Computed values

Within RPBE//rev-vdW-DF2, H₂(a) → 2 H(a) over Rh(111) predosed with Cl to 4.0 atoms/nm² (1.01 nm² surface supercell) is found to have a forward activation barrier from the adsorbed reactant of 0.06 eV, a reverse barrier referenced to the products adsorbed separately of 0.37 eV, an Ea,app (from the gas-phase reactant) of 0.04 eV and an ETS(covered) − ETS(clean), both relative to the gas phase of 0.24 eV.

Within rev-vdW-DF2, the Ru(101̄5) surface reaction cyclo[CH₂CH₂CHCHCH]* → HCp* + H* (HCp = cyclopentadiene) (remark: this method missed its lab check) is found to have a forward activation barrier from the adsorbed reactant of 0.15 eV.

Within optB88-vdW//rev-vdW-DF2, SiClF₃_ads → SiF₃_ads + Cl_ads on silicon-terminated NiSi₂(111) (remark: the same calculation in rev-vdW-DF2 missed its lab check) is found to have a forward activation barrier from the adsorbed reactant of 0.70 eV and an Ea,app (from the gas-phase reactant) of 0.35 eV.

Within r2SCAN+rVV10//rev-vdW-DF2, the bond scission of adsorbed CH₃NH₂ that gives CH₃* and NH₂* on Si-terminated MoSi₂(112) with the tetragonal crystal structure (remark: the same calculation in rev-vdW-DF2 missed its lab check) is found to have a forward activation barrier from the adsorbed reactant of 1.82 eV and an Ea,app (from the gas-phase reactant) of 0.42 eV.

Within optB88-vdW//rev-vdW-DF2, the reaction Mo(Cp)* → Mo(cyclo[CCHCHCHCH])* + H* on Mo(111) (remark: the same calculation in rev-vdW-DF2 missed its lab check) is found to have a forward activation barrier from the adsorbed reactant of 1.26 eV.

Within RPBE//rev-vdW-DF2, the reaction SiI2N(CH3)2* → SiIN(CH3)2* + I* on Si-terminated NbSi2(10-12) is found to have a forward activation barrier from the adsorbed reactant of 0.29 eV.

Within RPBE//rev-vdW-DF2, the reaction SiH3F* → SiH2F* + H* on Ni-terminated δ-Ni2Si(100) (axes b < a < c) (remark: it probably has a faster way to split) is found to have a forward activation barrier from the adsorbed reactant of 0.20 eV and an Ea,app (from the gas-phase reactant) of -0.98 eV.

CH₃CHCH₂* ⟶ CH₃CHCH* + H* at the Al-terminated (110) facet of γ-phase TiAl was studied in r2SCAN+rVV10//rev-vdW-DF2 (remark: the same calculation in rev-vdW-DF2 missed its lab check; the slab's lower magnetic state isn't used), where its forward activation barrier from the adsorbed reactant equals 0.53 eV and its Ea,app (from the gas-phase reactant) equals 0.08 eV.

Within optB88-vdW//rev-vdW-DF2, the reaction SiBrI3* → SiI3* + Br* on Si-terminated C54-TiSi2(111) (remark: the same calculation in rev-vdW-DF2 missed its lab check; only an estimate, as no saddle converged) is found to have a forward activation barrier from the adsorbed reactant of 0.21 eV and an Ea,app (from the gas-phase reactant) of -0.63 eV.

C₂H₅(ads) → CH₃(ads) + CH₂(ads) on mixed-terminated (Hf/N) HfN(100) was studied in r2SCAN+rVV10//rev-vdW-DF2 (remark: the same calculation in rev-vdW-DF2 missed its lab check; the program warned about an electronic state), where its forward activation barrier from the adsorbed reactant equals 1.89 eV.

the reaction AlH(CH3)2Br* → Al(CH3)2Br* + H* on Al-terminated Al3Ta(110) was studied in rev-vdW-DF2 (remark: this method missed its lab check), where its forward activation barrier from the adsorbed reactant equals 0.35 eV.

the decomposition of surface-bound SiF₃ to surface-bound SiF₂ and fluorine adatom on Ir(111) was studied in r2SCAN+rVV10//rev-vdW-DF2 (remark: the same calculation in rev-vdW-DF2 missed its lab check), where its forward activation barrier from the adsorbed reactant equals 1.61 eV.